Calculated properties

| Compound | Symmetry | System | Functional | Remark | E_f [eV] |
|---|---|---|---|---|---|
| NaCd2GaO4 | I-42m, No. 121 | neutral O_i, 40-atom cell, from the pure elements | SevenNet-l3i5 (machine-learned potential) | - | 1.42 |
| LaScC | Pmmn, No. 59 | neutral N_i, 36-atom cell, from the pure elements | r2SCAN+SOC | doubtful: it includes the strain energy of another functional's geometry | -2.82 |
| MgPt2Si2 | C2/m, No. 12 | neutral C_i, 30-atom cell, from the pure elements | WC | doubtful: it includes the strain energy of another functional's geometry | 2.74 |
| AuGaTe2 | I-42d, No. 122 | neutral O_i, 32-atom cell, from the pure elements | SevenNet-l3i5 (machine-learned potential) | - | -0.84 |
| ordered W1.5Mo0.5C | P2/m, No. 10 | neutral H_i, 36-atom cell, from the pure elements | hybrid DFT (HSE06) | doubtful: it includes the strain energy of another functional's geometry | 0.51 |
| YAuSi | P63mc, No. 186 | neutral Va_Si, 24-atom cell, from the pure elements | WC | doubtful: it includes the strain energy of another functional's geometry | 2.13 |
| SrGa2O4 | Ama2, No. 40 | neutral O_i, 42-atom cell, from the pure elements | hybrid DFT (HSE06) | - | 2.30 |
| YAM (Y4Al2O9) | - | neutral Va_Al (site 2 of 2), 60-atom cell, from the pure elements | r2SCAN+D3(BJ) | - | 12.61 |